DFT results

Crystal; Symmetry; System; Method; Remark; Result
the gas-phase ion-pair formation e⁻ + SrF2 → SrF⁺ + F⁻ + e⁻; -; -; r2SCAN-D4//ωB97X-D3(BJ); not checked against measurements; thermochemical threshold at 0 K 7.91 eV
CN adsorbed on Cu(111); -; periodic surface cell of 0.9 square nanometres; RPBE//rev-vdW-DF2; a forced packing, past saturation; mean energy of formation per adspecies at a surface density of 14.4 nm⁻², relative to CH4(g), NH3(g) and H2(g) 4.74 eV
orthorhombic Pca2_1 ZrO2 with La and Gd on 3.12% and 3.12% of the cation sites and compensating V_O on 1.56% of the O sites; -; fully relaxed, single Zr30LaGdO63 SQS; HSE06; -; "one third of the trace of the static dielectric tensor at fixed strain 25.5; κ along the long axis a (static, fixed strain) 21.8; constant-strain static dielectric constant, b-axis component 26.7; static dielectric constant along the polar c axis at fixed strain 28.2"
aqueous-phase Si–O bond scission in the SiO2 cluster model Si(OH)2F-OSiH3 by HF in the presence of acetic acid; -; explicit solvation by 3 extra waters, 1 molar etchant in preassociated form, associative channel; ωB97M-V/SMD//B3LYP-D4; this method missed its lab check; "ΔE‡_elec(gas) contribution to ΔG‡ (25 °C) -20.6 kJ/mol; continuum solvation contribution to the Gibbs energy of activation at 25 °C -8.9 kJ/mol; ΔZPE‡ at 25 °C 11.6 kJ/mol; ΔH‡_thermal (25 °C, excl. ZPE) -3.9 kJ/mol; entropy term (-TΔS) of the free energy barrier at 25 °C 64.0 kJ/mol"
HfF4 (100) surface; -; reaction Hf(NMe2)3* + F* → Hf vacancy + HfF(NMe2)3(g) at a top Hf atom (originally bonded to 6 F), in-plane supercell area: 1.52 nm2; r2SCAN+rVV10; "not checked against measurements; a state may be metastable"; ΔE_des of the etch product 3.31 eV
a-InGaO (In:Ga = 3:1); -; "O atom (bonded to 2 In and 2 Ga; 3.39 Å from the defect) at interstitial H (charge +1; as a hydroxyl; nearest metals Ga at 2.4 Å, In at 2.5 Å, Ga at 2.5 Å, In at 2.5 Å and In at 2.6 Å)"; HSE06 on r2SCAN geometries; "such values missed their lab check; a learned potential made the glass; the structure isn't a minimum in HSE06"; ¹⁷O quadrupole coupling C_Q (eQV_zz/h) 3.09 MHz
wurtzite ZnS with Cd on 25% of the cation sites; -; stress-free, one quasi-random Zn36Cd12S48 cell; r2SCAN+rVV10; -; "effective coordination number of Zn 4.0; average bond length of Zn 2.336 angstrom; effective coordination number of Cd 4.0; average bond length of Cd 2.510 angstrom; effective coordination number of S 3.9; average bond length of S 2.367 angstrom"
reaction CoCp2(g) + AlI3(g) + 5 H2(g) → CoAl(s) + 2 CH3CHCH2(g) + 2 C2H4(g) + 3/2 I2(g); -; -; RPBE//rev-vdW-DF2; this method missed its lab check, putting depositions too far uphill; "ΔE_elec of reaction -0.98 eV; reaction Gibbs energy at 200 °C with all gaseous species at partial pressures of 1 bar 0.21 eV; reaction Gibbs energy at 300 °C with all gaseous species at partial pressures of 1 bar 0.28 eV; reaction Gibbs energy at 400 °C with all gaseous species at partial pressures of 1 bar 0.38 eV"
free-standing (110) slab of monoclinic (P21/c) Hf0.5Zr0.5O2 with 8 cation layers; -; alternating Hf/Zr layers, coverage of 4 H2O per 38 Å² surface cell on each side; r2SCAN+rVV10; "not checked against measurements; some molecules are loosely bound and turn easily; sensitive to the arrangement of H"; "average metal–oxygen bond distance for O bonded to 3 cations on the side with the lower vacuum level 2.08 angstrom; average QTAIM atomic charge of O coordinated to 3 cations at the surface with the lower vacuum level -1.30 e; mean bond length of OH with 1 nearest-neighbour cation at the face of lower vacuum energy 2.14 angstrom; average OH Bader charge on the termination with the lower vacuum level (species bound to 1 cation) -0.70 e; average cation–OH bond length for OH coordinated to 2 cations on the lower-vacuum-level face 2.17 angstrom; average Bader charge of OH bridging 2 cations on the termination with the lower vacuum level -0.70 e"
amorphous mixed oxide of indium, gallium and zinc in the atomic proportions 1:4:1; -; Ga atom (bonded to 5 O at 1.87 to 2.15 Å), pristine structure from quench run 1; r2SCAN with semicore states; "such values missed their lab check; a learned potential made the glass"; ⁷¹Ga quadrupole coupling constant (C_Q) 16.2 MHz
interstitial O segregated to the CoAl(110)/3C-SiC(111) interface with Si termination of the SiC; -; solute coverage 1 atom per 0.90 nm², 8:11 coincidence cell, 12.4° rotation, SiC strained 3.1% and -3.3%; RPBE; "the same calculation in r2SCAN missed its lab check; an idealized interface, with no sites tried inside the SiC; the host has moments that may be an artifact; the interface was relaxed in a higher electronic state"; solute-induced change in the work of separation per solute atom in the Rice-Wang model, solute on the CoAl side after fracture (negative = embrittling) 0.35 eV
gaseous bis(trimethylsilyl)tellurium (Te(SiMe3)2); -; "C atom (bonded to 3 H and Si; one of 6 alike), isolated molecular species"; r2SCAN+rVV10; -; "bonded C–H distance 1.09 angstrom; bonded C–Si distance 1.87 angstrom"
gas-phase dissociation SeMe → Se + CH3; -; -; CCSD(T)//ωB97X-D3(BJ); not checked against measurements; BDE at 0 K 2.61 eV
tantalum silicide (Ta2Si); I4/mcm, tetragonal; Si_{i}; RPBE; "the same calculation in r2SCAN missed its lab check on diffusion in compounds; a lower path may exist"; "Em in the basal plane 2.05 eV; activation enthalpy of diffusion perpendicular to c, ΔHf + ΔHm, at stoichiometry and 300 °C 7.03 eV"
gaseous 1,3,5-C6H3F3⁻; -; doublet, anion of: 1,3,5-trifluorobenzene; ωB97X-D3(BJ); the ion is at best metastable; "lowest F Hirshfeld atomic charge -0.19 e; maximum Hirshfeld atomic charge q_max(F) -0.12 e; Hirshfeld charge of the least positive C atom among those carrying no H -0.10 e; highest Hirshfeld net atomic charge on one carbon with no bonded hydrogen neighbours 0.00 e; lowest net Hirshfeld charge on any CH fragment -0.18 e; most positive Hirshfeld charge on a single CH group -0.15 e"
gas-phase ion-pair formation e⁻ + VCp2 → VCp⁺ + Cp⁻ + e⁻; -; -; B2GP-PLYP-D3(BJ)//ωB97X-D3(BJ); not checked against measurements; thermochemical threshold at 0 K 8.93 eV
am-SiO2 with a surface OH concentration of 4.1 per nm²; -; "C atom (in a molecule with no bond to the surface; bonded to H and 2 O) of intact adsorbed HCOOH, θ = 0.69 nm⁻²"; PBEsol ΔSCF on r2SCAN+rVV10 geometries; "its lab check passed, but had no case like this; one small patch, and a learned potential made the glass; the surface is metastable, as it has a lower form; less sure, as electrons probably drifted into a level that the hole pulls down"; C 1s XPS binding energy referred to the vacuum level of the surface before adsorption and calibrated to a single measured peak 295.33 eV
the reaction Mo(CH2CHCH2)(CO)* → Mo(CO)* + CH2CHCH2* on Mo(321); -; -; rev-vdW-DF2; this method puts whole depositions too far uphill; reaction energy relative to isolated adsorbed species, without coadsorbate interactions 0.13 eV
low-density amorphous InGaZnO4 (5.24 g/cm³); -; In atom (bonded to 5 O at 2.06 to 2.26 Å), pristine structure from quench run 1; HSE06 on r2SCAN geometries; "such values missed their lab check, which had only other elements; a learned potential made the glass"; indium-115 quadrupolar coupling C_Q 273 MHz
bare β-Si3N4(0001); -; "band of the scissor of CH2 bonded to C and N (mixed with the umbrella of CH3 bonded to N; the lower in wavenumber of 2 such; one mode per cell) at the reacting site after the step Hf(NEtMe)4 → Hf(NEtMe)3* + NEtMe*, 1.5 nm² cell"; r2SCAN+rVV10; "such values missed their lab check in r2SCAN+rVV10; the product may have lower forms"; ω_harm 1444 cm-1
gas-phase ligand exchange between SiH2I2 and Zn(C2H5)2 to form SiHI2CH2CH3 and ZnH(C2H5); -; -; ωB97M-V//ωB97X-D3(BJ); not checked against measurements; "298 K reaction enthalpy -46.2 kJ/mol; reaction free energy ΔG at 100 °C and 1 bar -42.6 kJ/mol; reaction free energy ΔG at 200 °C and 1 bar -42.1 kJ/mol; reaction free energy ΔG at 300 °C and 1 bar -41.6 kJ/mol; reaction free energy ΔG at 400 °C and 1 bar -41.3 kJ/mol"
the gas-phase dissociative electron attachment e⁻ + Sn(SH)4 → Sn(SH)3⁻ + SH; -; -; CCSD(T)//ωB97X-D3(BJ); not checked against measurements; thermochemical threshold at 0 K -0.29 eV
wurtzite GaN; P6_3mc, hexagonal; Co_{Ga}, isotropic average, defect density 1e20 cm-3, -1 charge state, 3 unpaired spins, electron-phonon scattering not included; PBEsol (partly with r2SCAN force constants) + T-matrix and Boltzmann transport; "the same calculation in r2SCAN missed its lab check on dopants that give free carriers; the defect's scattering is probably a little low; leaves out scattering by the defect's spin or reorientation"; "κ_lat(200 K) 270 W/mK; κ_lat(400 K) 125 W/mK; κ_lat(600 K) 82.3 W/mK"
reaction Rh(Cp)* + O* → Rh(cyclo[CCHCHCHCH])* + OH* on Rh(111); -; -; harmonic transition-state theory on r2SCAN+rVV10//rev-vdW-DF2; "the same calculation in rev-vdW-DF2 missed its lab check on barriers; the slab's lower magnetic state isn't used"; "log10(kf/s⁻¹) at 200 °C, per site at unit coverages -3.2; log10(kf/s⁻¹) at 300 °C, per site at unit coverages -0.5; log10(kf/s⁻¹) at 400 °C, per site at unit coverages 1.5; 300 °C reverse rate constant per site at unit coverages, log10(k/s⁻¹) 0.4"
W(110), with half a layer of O in threefold hollows (2×1); -; reaction aniline → C6H6N* + H* (by C-H scission, with the H going to the surface's O), 1.13 nm² cell, gas at 10 Pa; transition-state theory on r2SCAN+rVV10; "this method missed its lab check on sticking probabilities; the product can fall back, so it assumes a further step that takes 1 s; with estimated vibrations"; "log10 of the site-normalised net rate (s⁻¹) at 150 °C, parallel reactions not considered -11.3; log10 of the site-normalised net rate (s⁻¹) at 250 °C, parallel reactions not considered -11.1; log10 of the site-normalised net rate (s⁻¹) at 350 °C, parallel reactions not considered -11.6; log10 of the site-normalised net rate (s⁻¹) at 450 °C, parallel reactions not considered -12.0"
NbH⁻ formation by gas-phase elimination of atomic H from NbH2⁻; -; -; ωB97M-V//ωB97X-D3(BJ); "not checked against measurements; a ground state's spin is unsure"; ΔE_diss(0 K) 2.98 eV
gaseous YH3⁺; -; doublet, rearranged, cation of: yttrium trihydride; ωB97X-D3(BJ); -; "harmonic frequency 1 of 6 (lowest to highest) 234 cm-1; harmonic frequency 2 of 6 (lowest to highest) 454 cm-1; harmonic frequency 3 of 6 (lowest to highest) 836 cm-1; harmonic frequency 4 of 6 (lowest to highest) 954 cm-1; harmonic frequency 5 of 6 (lowest to highest) 1618 cm-1; harmonic frequency 6 of 6 (lowest to highest) 3776 cm-1"
stack of ZrO2 (monoclinic, (010) orientation) between TiN(001) electrodes with its oxygen content raised by 5.5 atoms/nm²; -; "O atom (bonded to 1 H at 1.02 Å, 1 Ti at 2.02 Å and 1 Zr at 2.06 Å; bonded to the added H; 2.0 Å into the monoclinic ZrO2(010) from the electrode's outer plane) at H on O's site (2.0 Å into the monoclinic ZrO2(010) from the electrode's outer plane) in a stack"; r2SCAN ΔSCF; "atoms' shifts narrowly missed their lab check; one small model of the interface; includes a wider rearrangement of the stack; atoms move off their sites; the oxide's binding energies are probably too high"; O 1s XPS peak position in binding energy (EF = 0, calibrated to one measured peak) 530.97 eV
fluorinated monoclinic ZrO2(-111), with 18.0 F per nm²; -; etch step *ZrF4 + HCl(g) → *ZrF4-Cl + H (on 1 O) (HCl splitting its H-Cl bond), at a site with one Zr that starts bonded to O at 1.97, O at 1.99, O at 2.24, F at 2.02, F at 2.07, F at 2.16 and F at 2.36 Å, 1.33 nm² cell; r2SCAN+rVV10; "the product is barely a minimum; the surface is metastable, as it has a lower form"; μ⊥(products adsorbed) − μ⊥(initial surface) per cell, positive toward the vacuum 0.00 e Å
oxygen vacancy with added hydrogen and fluorine near the interface between amorphous SiO2 and amorphous InGaZnO4 (model 2); -; in the amorphous InGaZnO4, 6.6 Å away from interface 1; TASK; "one site in one model; the glass itself may hold the carrier; the same calculation in HSE06 missed its lab check"; +2/0 trap level above the valence band edge of amorphous InGaZnO4 1.86 eV
4H-SiC; P63mc; Mn on Si's site, on the hexagonal site of Si, net spin 4 μB at charge -1 and 5 μB at charge -2; HISS; this method missed its lab check; "(−/2−) thermodynamic transition level above the valence band edge 2.21 eV; (−/2−) thermodynamic transition level below the conduction band edge 1.47 eV"
Al/Ir-terminated IrAl(110) with one Ir atom 0.3 Å below the surface replaced by Ti; -; -; r2SCAN+rVV10 on rescaled rev-vdW-DF2 geometries; the same calculation in rev-vdW-DF2 missed its lab check on pure metals; "Ti-for-Ir substitution energy vs. solid titanium and iridium 0.29 eV; energy of the impurity at this site relative to the same kind of site 4.4 Å deep (negative means more stable here) -1.47 eV"